Simulation summary

CuRh3 (P4/mmm) by HSE06 hybrid DFT → density of states N(E) averaged over approximately E_F ± 0.2 eV 0.636 states/eV per atom
CrW2Se4Te2 (P3m1), uniaxial strain ε = -2.4% along [0001] by PBEsol+DMFT (remark: not the ground state) → calculated electronic band gap 0.4 eV
GaZr4Sc (Cmmm) by r2SCAN meta-GGA → mean atomic volume 22 Å3/atom
CuZn2Mg3 (Cmmm) by DFT (PBEsol) → ΔE_f -0.1 eV/atom
CsKBiF6 (P3m1) by DFT (PBEsol) → density of states N(E) averaged over approximately E_F ± 0.2 eV 0.519 states/eV per atom
Al3Ir (Cmcm) by r2SCAN meta-GGA → electron-phonon coupling strength λ 0.233, electron mean free path at 300 K 15.56 nm
VSeBr (P2_1/m), under an applied pressure of 4 GPa by rVV10 (remark: doubtful: it relaxed to a cell whose proportions differ from the given one's by over 8%) → mean atomic volume 20 Å3/atom
Ba4RhAsBr2 (P2/m) by r2SCAN meta-GGA → direction-averaged optical dielectric constant 6.401, n_∞ (orientational average) 2.530
InSbS4 (P2/m), uniaxial strain ε = -1.5% along [010] by MACE-MPA-0+D3(BJ) (machine-learned potential) (remark: doubtful: it relaxed to a cell whose proportions differ from the given one's by over 8%) → strain energy per atom 1.531 meV atom⁻¹, uniaxial stress (tension positive) -1.515 GPa
Al2In2N3P (C2) by HLE16 → calculated smallest valence-to-conduction band gap at the same k-point 1.108 eV
Pt8Zr3Hf (Immm) by rVV10 → density of states N(E) averaged over approximately E_F ± 0.4 eV 0.649 states/eV per atom
Ca5Mg3Si4 (P-43m) by DFT (PBEsol) → ΔE_f -0.4 eV/atom
W4TaN5 (Amm2) by HSE06 hybrid DFT → calculated electronic band gap 0.0 eV
TiTaCN (P-6m2) by r2SCAN meta-GGA → magnetic moment 0.2 μB/atom
Ba4N2ClI (R-3m) by r2SCAN meta-GGA → calculated smallest valence-to-conduction band gap at the same k-point 1.300 eV
KHCl2 (I4/mcm) by RPA@r2SCAN → ΔE_f -1.4 eV/atom